Calculated properties

| Compound | Space group | Case | Theory | Remark | Result |
|---|---|---|---|---|---|
| OH-terminated 4H-SiC(0001), one OH per outermost Si atom | - | ordered monolayer of the silanetriol C12H25F3O3Si (O-H* + R-Si(OH)3 → O-Si(OH)2R* + H2O, R = 12,12,12-trifluorododecyl), 4.07 molecules per square nanometre, with 1 in the computational cell | rev-vdW-DF2 | on the hexagonally stacked one of this polytype's two terraces; the silanes aren't cross-linked | number of gauche dihedrals in the tail chains 0 per cell; mean number of surface anchoring bonds 1 per molecule; Si_ads–O_surf bond distance 1.65 Å |
| (0001)-oriented α-Al2O3 with a hydroxylated surface (15.3 bridging OH sites/nm²) | - | band of the symmetric N-C stretch of CH3 bonded to N (mixed with the bend of OH bonded to two Al; rock of CH3 bonded to N; one mode per cell) at the reacting site before the step O-H* + O-SiMe2(NMe2)* → (O)2SiMe2* + HNMe2 (earlier: SiMe2(NMe2)2 binds at O-H and loses NMe2 as HNMe2), 1.4 nm² per periodic cell | r2SCAN+rVV10 | - | average length of the stretching bonds 1.456 Å; Cartesian interatomic force constant along the bond 20.2 eV/Å²; band composition (share of the assigned motion) 41 % |
| amorphous InGaZnO4 with 6.9 OH per nm² | - | band of the umbrella of CH3 bonded to Si (2 modes per cell) at the reacting site after the step O-H* + O-SiMe2(NMe2)* → (O)2SiMe2* + HNMe2 (earlier: SiMe2(NMe2)2 binds at O-H and loses NMe2 as HNMe2), 1.2 nm² cell | PBEsol | not checked against measurements; one small patch, and a learned potential made the glass; the product may have lower forms; rough, from few k-points | per-cell infrared absorption intensity summed over x and y in the surface plane 110 km/mol |
| zincblende boron nitride | - | H(i) defect, M_tot = 1 μ_B at q = 0, M_tot = 0 μ_B at q = -1, metastable state at q = 0 | HSE06 | - | offset ΔQ of the potential energy curve minima for charge states 0 and -1 1.39 amu^½ Å; maximum displacement of any atom between the q = 0 and q = -1 geometries 0.39 Å |
| reactant complex of the gas-phase ligand exchange Al(CH3CH(CH3)O)(CH3)2 + In(CH3)3 → Al(CH3)3 + In(CH3CH(CH3)O)(CH3)2 | - | 2S+1 = 1 | ωB97M-V//ωB97X-D3(BJ) | not checked against measurements | relative enthalpy at 298 K (vs. separated reactants) -50.8 kJ mol⁻¹ |
| a rearranged form of amorphous SiO2 with F, after adsorbing 4.1 HF per nm² | - | 1.45 nm² cell | RPBE//r2SCAN+rVV10 | a rebuilt layer, which a real surface needn't reach; one patch of a glass that a learned potential made | vacuum level shift relative to the unmodified surface, referenced to the electrostatic potential deep in the slab -0.03 eV |
| bare Cu2O(111) surface | - | Cl atom (bonded to Cu of the surface) of reacted SiMe3Cl (split into C3H9Si (on Cu and O) and Cl (on Cu)), surface concentration Γ = 0.81 nm⁻² | PBEsol ΔSCF on r2SCAN+rVV10 geometries | its lab check passed, but had no case like this; another termination may be more stable; the surface is metastable, as it has a lower form; includes a rearrangement of the slab; other products may be lower | Cl 2p3/2 binding energy (referenced to the vacuum level of the adsorbate-free surface, calibrated to one measured line) 203.20 eV |
| cubic magnesium monoxide | Fm-3m | Pd(Mg) defect, spin state with total moment 0 μB for defect charge +2 and 1 μB for defect charge +1 | r2SCAN + one-dimensional multiphonon theory with HSE06 coupling | the carrier changes its orbital on the way; other routes probably dominate; such values missed their lab check badly, and real capture can be far faster | direct NMP hole capture cross section, 300 K, charge state +1 9.2e-23 cm² |
| reaction SiH2I2* → SiHI2* + H* on Si-terminated C54-TiSi2(111) precovered with 3.9 (Cp) per nm² | - | slab cell with a surface area of 1.82 nm² | r2SCAN+rVV10//rev-vdW-DF2 | the same calculation in rev-vdW-DF2 missed its lab check on clean surfaces' barriers; the layer has a lower arrangement that the search missed; the layer rearranges into a higher form than its reference, and a lower one may exist; any barrier to entering the layer is left out; only an estimate, as no saddle converged | E_a,app (from the gas-phase reactant) 0.71 eV |
| O interstitial near the amorphous HfO2/amorphous Al2O3 interface | - | 1.5 Å inside a-Al2O3 from interface 1, coordinated by 2 O (q = +2) or by 2 Al and 1 Hf (q = -2) | HSE06 | one site in one model; a metastable level; not converged with the cell's size; this method missed its lab check; includes rebonding | vertical CTL (-1 → -2) referenced to the VBM of a-HfO2 3.42 eV; Franck-Condon relaxation energy in charge state -2 after the vertical transition from -1 2.16 eV; total mass-weighted displacement, -1/-2 6.0 amu^½ Å |
| amorphous InGaO_x (In/Ga = 1/5) | - | Ga atom (bonded to 5 O; 3.36 Å from the defect) at interstitial H (charge -1; as H on metal; nearest metals Ga at 1.5 Å, Ga at 2.2 Å, Ga at 2.6 Å, Ga at 3.2 Å and Ga at 3.3 Å) | LAK on r2SCAN geometries | such values missed their lab check; a learned potential made the glass; usually not the lowest form at this charge | ⁷¹Ga QCC (C_Q) 18.2 MHz |
| O interstitial near the amorphous Al2O3/amorphous SiO2 interface | - | 4.7 Å deep in the a-Al2O3 layer measured from interface 1, with bonds to 2 Al and 1 O when charged +1, and to 3 Al when charged -2 | HSE06 | one site in one model; shallow levels aren't counted; includes a wider rearrangement of the stack; the defect moves or rebonds away from this site; its depth differs with its charge | stable defect charge at E_F − E_V = 0, with E_V that of a-Al2O3 1 e; thermodynamically stable charge state for E_F at the a-Al2O3 CBM -2 e |
| wurtzite GaN | P63mc | Ge on Ga's site next to Zn on Ga's site, in its lowest form at each charge | DD-r2SCAN | not checked against measurements | defect relaxation volume for q = 0 0.4 Å³; slope of the defect formation energy versus biaxial strain in the (001) plane (tensile positive) for charge state 0 -10 meV/%; lowest slope of formation energy vs. tensile strain among defect orientations, uniaxial stress along [100], charge 0 -8 meV/%; highest slope of formation energy vs. tensile strain among defect orientations, uniaxial stress along [100], charge 0 -1 meV/% |
| HCOOH adsorbed on the (211) face of rhodium with an existing adlayer of 1.7 acac/nm² | - | 1.78 nm² cell, acac: acetylacetonate | rev-vdW-DF2 | - | net Bader charge of the adsorbate -0.02 e; work-function difference between the surface with and without the adsorbate -0.21 eV; harmonic ν_max of the adsorbate 3009 cm⁻¹ |
| 1.5% biaxially compressed SiO2/Si(001) | - | O atom (bonded to 1 H at 1.05 Å and 2 Si at 1.72 Å; bonded to the added H; 4.2 Å into the amorphous SiO2 from the interface) at interstitial H (charge +1; 4.8 Å into the amorphous SiO2 from the interface) in a stack | PBEsol ΔSCF on HSE06 geometries | atoms' shifts narrowly missed their lab check; one small model of the interface | O 1s binding energy shift relative to the average inside the defect-free amorphous SiO2 2.62 eV; initial-state component of the O 1s binding-energy shift, referenced to the average peak position inside the pristine a-SiO2 2.80 eV; core-hole relaxation contribution to the O 1s chemical shift vs. the defect-free a-SiO2 interior average -0.18 eV |
| bare GaAs(110) surface | - | band of the umbrella of CH3 bonded to N (mixed with the antisymmetric deformation of CH3 bonded to Si; 2 modes per cell) at the reacting site after the step SiMe3(NMe2) → SiMe3* + NMe2*, 1.4 nm² per periodic cell | r2SCAN+rVV10 | the product may have lower forms | band composition (share of the assigned motion) 73 % |
| β-Ga2O3 | C2/m | Ca on Ga's site next to Hf on Ga's site, charge +1, spin 1/2, on the Ga site with 6 O at a mean 2.00 Å and the Ga site with 6 O at a mean 2.00 Å, about C1 symmetry, nucleus: Ga with 4 O at 1.80 to 1.91 Å, 1.91 Å from the atom with the most spin | HSE06 | - | C_Q(⁶⁹Ga) 37.1 MHz; EFG asymmetry parameter η 0.30; net spin within the atom's Voronoi cell -0.005 electrons; spin-up minus spin-down s occupation in the atom's PAW sphere -0.004 electrons; PAW-sphere p spin population of the atom -0.009 electrons; N_d↑ − N_d↓ in the atom's PAW sphere 0.005 electrons |
| unsupported (0001) film of hexagonal (P-3m1) La2O3, 4 cation layers thick | - | 3 exchanges of one O for 2 F on each face per 53 Å² cell, 2×2 supercell, hkl referred to 3.9 × 3.9 × 6.1 Å | r2SCAN on r2SCAN+rVV10 geometries | not checked against measurements; the film left that phase as it relaxed, and what it became depends on the search; the phase may yet survive in DFT | surface excess energy per unit area, averaged over the top and bottom surfaces and referenced to the crystal and free HF and H2O at 0 K -1.916 J/m²; energy relative to the bulk hexagonal (P-3m1) phase and free HF and H2O at 0 K -798.7 meV per cation; energy of the exchange reaction between the bare film and HF, evolving H2O, per O replaced by 2 F (negative if exothermic) -3.010 eV; magnitude of the vacuum-level step across the film 0.00 eV |
| gaseous BMe(SiMe3) | - | name: methyl(trimethylsilyl)boron | ωB97M-V//ωB97X-D3(BJ) | not checked against measurements | adiabatic electron affinity (EA_a) 0.37 eV |
| the reaction 5 MoCl5(g) + 37/4 SiH2Cl2(g) → Mo5Si3(s) + 25/4 SiCl4(g) + 37/2 HCl(g) | - | - | CCSD(T) with measured sublimation enthalpies and rev-vdW-DF2's formation energy of the solid | - | ΔH_r at 298 K -14.04 eV |
| HCOOH* → HCO* + OH* on CH2CHCH2-precovered Mo(321) (2.7 CH2CHCH2/nm²) | - | slab cell with a surface area of 1.11 nm² | harmonic transition-state theory on r2SCAN+rVV10//rev-vdW-DF2 | the same calculation in rev-vdW-DF2 missed its lab check on clean surfaces' barriers; any barrier to entering the layer is left out | log10 of the reactive uptake coefficient at 300 °C, excluding site blocking by the layer 0.0 |
| cubic hafnium(III) nitride | Fm-3m | free-standing 0.48 nm thick (110) film, conduction along [1-10] at 300 K, 3 atomic planes thick | r2SCAN | not checked against measurements; magnetic here, unlike the bulk, perhaps spuriously | ballistic conductance per unit width for a Fermi level shift of -0.2 eV 5.95 G₀/nm; ballistic conductance per unit width for a Fermi level shift of -0.1 eV 5.94 G₀/nm; ballistic conductance per unit width for a Fermi level shift of +0.1 eV 4.97 G₀/nm; ballistic conductance per unit width for a Fermi level shift of +0.2 eV 4.88 G₀/nm |
| initially bare amorphous HfO2, then modified (O replaced by 2 Cl: 0.8 per nm²) | - | recoil ejection of Hf from the surface, kick along the outward normal to the Hf atom, which has 5 Hf-O and 1 Hf-Cl bonds to the surface and lies 1.50 Å below the highest atom, 1.19 nm² cell at 0 K, one trajectory after a recoil of 18.69 eV, the departing fragment being the kicked atoms with any ligands that hung on them, less any that have broken away | r2SCAN molecular dynamics | a learned potential made the glass | surface-normal kinetic energy of the escaping fragment at 113.92 fs 2.44 eV; surface-normal kinetic energy of the escaping fragment at 150.38 fs 2.00 eV; surface-normal kinetic energy of the escaping fragment at 183.37 fs 1.65 eV; surface-normal kinetic energy of the escaping fragment at 226.39 fs 0.87 eV; surface-normal kinetic energy of the escaping fragment at 286.26 fs 0.80 eV |
| SiO2/Si3N4 | - | N atom (bonded to 1 N at 1.43 Å and 2 Si at 1.72 to 1.74 Å; 3.5 Å from the defect's centre; 3.0 Å into the amorphous Si3N4 from the interface) at interstitial O (charge 0; 0.5 Å into the amorphous Si3N4 from the interface) in a stack | r2SCAN ΔSCF on HSE06 geometries | atoms' shifts narrowly missed their lab check; one small model of the interface | change in the same atom's N 1s binding energy on introducing the defect 1.12 eV |
| zb-ZnO supercell with Li substituted at 8.33% of the cation positions and 4.17% of the O positions emptied to compensate | - | zero stress, one Zn44Li4O46 special quasirandom structure (SQS) | LDA | not checked against measurements | lattice constant a 4.496 Å |
| monoclinic ZrO2 | P21/c | Ga on Zr's site next to Ga on Zr's site, charge -1, spin 1/2, about C1 symmetry, nucleus: Zr with 7 O at 2.03 to 2.29 Å, 2.2 Å from the atom with the most spin | r2SCAN on HSE06 geometries | this charge is never the stable one; the isotropic part lacks core polarization; in a test radical the isotropic part was over 25% off the all-electron value | ⁹¹Zr dipolar hyperfine term T (A∥ = a_iso + 2T) -1.26 MHz |
| hexagonal elemental ruthenium | P6_3/mmc | cleavage through a sheet of In on Ru sites in the (0001) plane, In coverage 3.95 atoms nm⁻² or 1 per 4 primitive 1×1 cells, no net cell charge, cleavage through a 2.13 Å interlayer gap | r2SCAN | r2SCAN probably overstates the clean faces' magnetism | normal traction T_n at rigid opening δ = 0.25 Å 27.1 GPa; normal traction T_n at rigid opening δ = 0.45 Å 32.0 GPa; normal traction T_n at rigid opening δ = 0.54 Å 32.4 GPa; normal traction T_n at rigid opening δ = 0.65 Å 31.8 GPa; normal traction T_n at rigid opening δ = 0.9 Å 27.7 GPa; normal traction T_n at rigid opening δ = 1.4 Å 16.9 GPa |
| zinc-blende SiGe | F-43m | Ir on Si's site, an ordered alloy, charge 0, spin 1/2, about C3v symmetry, nucleus: Si with 4 Ge at 2.40 Å, 7.78 Å from the atom with the most spin, mean of 3 alike | r2SCAN on HSE06 geometries | rough, as it's sensitive to the k-mesh; the isotropic part lacks core polarization | isotropic HFCC of ²⁹Si -7.33 MHz; A_dip(²⁹Si) (A∥ = A_iso + 2A_dip) -1.37 MHz |
| MoF6* dissociation into MoF5* and F* on the Si-terminated (112) surface of tetragonal MoSi2 with 19.4 preadsorbed Mo atoms per nm² | - | slab cell with a surface area of 1.24 nm² | rev-vdW-DF2 | further bonds break past the saddle | Mo-F separation at the saddle point for the dissociating bond 2.43 Å; imaginary frequency of the transition state (magnitude, rigid slab) 220 cm⁻¹; net atomic Bader charges summed over the adsorbate in the transition state -2.08 e; ΔE_ZPE‡ for the forward reaction -0.02 eV |
| one S atom on a free-standing h-BN sheet, one layer thick, with a 21.8° tilt boundary of pentagonal and heptagonal rings containing B–B bonds | - | landed from the upper face, relaxed defect lacking up-down symmetry | r2SCAN+rVV10 | - | ω_max of the guest (harmonic, fixed sheet) 453 cm⁻¹; 2nd highest harmonic wavenumber of the guest with the sheet frozen 344 cm⁻¹; guest harmonic frequency ω (mode 3 in descending order, sheet held stationary) 217 cm⁻¹ |
| amorphous In-Ga-Zn-O (In:Ga:Zn = 3:1:1) | - | In atom (with a share of the trapped electrons; neighbours O at 2.15, 2.18, 2.24 and 2.26 Å; nearest metal Zn at 2.68 Å; 3.42 Å from the defect) at interstitial H (charge -1; as a hydroxyl; nearest metals In at 2.3 Å, Zn at 2.3 Å, Zn at 2.6 Å, In at 2.7 Å and In at 2.8 Å) | HSE06 on r2SCAN geometries | such values missed their lab check, which had only other elements; a learned potential made the glass; it may ionize in a larger cell; metals trap two of the electrons, and in HSE06 such forms are almost never as stable as charge +1 | ¹¹⁵In NQCC (C_Q) 170 MHz; EFG asymmetry parameter η 0.56 |
| amorphous In-Ga-Zn-O (In:Ga:Zn = 5:1:3) | - | O atom (neighbours Zn at 1.93 Å (which has 4 O), In at 2.15 Å (6 O), In at 2.17 Å (5 O), In at 2.22 Å (5 O)), quenched, defect-free, sample ID 2, 1 eV broadening applied, energy calibrant: measured ZnO peak | r2SCAN with half a core hole | such values missed their lab check; a learned potential made the glass | oxygen K-edge photoabsorption onset (defined by σ reaching 0.25 Mb) 531.46 eV; spectral centroid E_c of the oxygen K-edge absorption in the range 528 to 548 eV 538.57 eV; energy of the 1st of 3 peaks in the oxygen K-edge X-ray absorption spectrum 534.7 eV; hν at the 2nd of 3 O K-edge absorption maxima 537.6 eV; position of the 3rd of 3 oxygen K-edge X-ray absorption peaks 539.8 eV |